{"compound": "alpha-aluminum oxide", "space_group": "R-3c, rhombohedral", "system": "Y–C defect pair (Y_Al–C_O), charge +3, spin 1/2, about C1 symmetry, nucleus: O with 3 Al at 1.81 to 1.92 Å and 1 Y at 2.48 Å, 2.6 Å from the atom with the most spin", "method": "r²SCAN on HSE06 geometries", "¹⁷O quadrupole coupling constant [MHz]": 2.48, "net spin within the atom's Voronoi cell [electrons]": 0.024}
{"compound": "monoclinic zirconium dioxide", "system": "vacancy–Mg defect pair (V_O–Mg_Zr), charge +1, spin 1/2, on the O site with 3 Zr at a mean 2.09 Å, about C1 symmetry, nucleus: O with 3 Zr at 2.05 to 2.20 Å, 2.6 Å from the atom with the most spin", "method": "DD-PBE0 on HSE06 geometries", "remark": "this charge is never the stable one; the sign means little, as η is near 1", "¹⁷O quadrupole coupling constant [MHz]": -1.45}
{"compound": "ordered Hf0.5Zr0.5O2", "space_group": "Pc, monoclinic", "system": "N–F defect pair (N_O–F_O), polar orthorhombic phase, Hf and Zr in alternate (001) planes, charge +1, spin 1/2, on the O site with 1 Hf and 2 Zr at a mean 2.11 Å and the O site with 2 Hf and 1 Zr at a mean 2.11 Å, about C1 symmetry, nucleus: O with 2 Zr at 2.03 to 2.14 Å and 1 Hf at 2.14 Å, 2.82 Å from the atom with the most spin", "method": "r²SCAN on HSE06 geometries", "remark": "this charge is never the stable one", "¹⁷O quadrupole coupling constant [MHz]": 1.64, "net spin within the atom's Voronoi cell [electrons]": 0.024}
{"compound": "monoclinic HfO2", "space_group": "P21/c", "system": "interstitial Rh, charge +2, spin 1/2, about Ci symmetry, nucleus: O with 4 Hf at 2.18 to 2.28 Å, 2.61 Å from the atom with the most spin, mean of 2 alike", "method": "DD-PBE0 on HSE06 geometries", "remark": "the sign means little, as η is near 1", "¹⁷O quadrupole coupling constant [MHz]": -1.74}
{"compound": "anatase titania", "space_group": "I41/amd, tetragonal", "system": "H–Al defect pair (H_i–Al_Ti), charge +1, spin 1/2, about Cs symmetry, nucleus: O with 1 Al at 1.92 Å and 2 Ti at 1.92 to 1.97 Å, 2.63 Å from the atom with the most spin, mean of 2 alike", "method": "r²SCAN on HSE06 geometries", "remark": "a lower, rearranged state exists", "¹⁷O quadrupole coupling constant [MHz]": -1.42, "net spin within the atom's Voronoi cell [electrons]": 0.050}
{"compound": "bixbyite yttria", "system": "Ni dopant on an Y site, charge -2, spin 1/2, on the Y site with 6 O at a mean 2.28 Å, about C1 symmetry, nucleus: O with 1 Ni at 2.06 Å and 3 Y at 2.22 to 2.29 Å, 2.06 Å from the atom with the most spin", "method": "r²SCAN on HSE06 geometries", "¹⁷O quadrupole coupling constant [MHz]": -2.65, "net spin within the atom's Voronoi cell [electrons]": 0.028}
{"compound": "alpha-quartz silicon dioxide", "system": "S–Mg defect pair (S_O–Mg_Si), charge -1, spin 1/2, about C1 symmetry, nucleus: O with 2 Si at 1.61 Å, 3.45 Å from the atom with the most spin", "method": "r²SCAN on HSE06 geometries", "¹⁷O quadrupole coupling constant [MHz]": -5.20, "net spin within the atom's Voronoi cell [electrons]": 0.006}
{"compound": "tetragonal germania", "system": "Al–Al defect pair (Al_Ge–Al_Ge), charge -1, spin 1/2, about Cs symmetry, nucleus: O with 2 Ge at 1.86 to 1.87 Å and 1 Al at 1.87 Å, 2.65 Å from the atom with the most spin, mean of 2 alike", "method": "r²SCAN on HSE06 geometries", "¹⁷O quadrupole coupling constant [MHz]": 5.85, "net spin within the atom's Voronoi cell [electrons]": 0.038}
{"compound": "rock-salt magnesia", "system": "N–F defect pair (N_O–F_O), charge +1, spin 1/2, about C2 symmetry, nucleus: O with 6 Mg at 2.09 to 2.11 Å, 3.02 Å from the atom with the most spin, mean of 2 alike", "method": "PBEsol on HSE06 geometries", "remark": "the sign means little, as η is near 1", "¹⁷O quadrupole coupling constant [MHz]": 0.09}
{"compound": "beta-gallium(III) oxide", "system": "N–Ca defect pair (N_O–Ca_Ga), charge +3, spin 1/2, on the O site with 3 Ga at a mean 1.91 Å and the Ga site with 6 O at a mean 2.00 Å, about C1 symmetry, nucleus: O with 1 N at 1.33 Å and 1 Ga at 2.02 Å, 1.33 Å from the atom with the most spin", "method": "r²SCAN on HSE06 geometries", "¹⁷O quadrupole coupling constant [MHz]": -11.4, "net spin within the atom's Voronoi cell [electrons]": 0.157}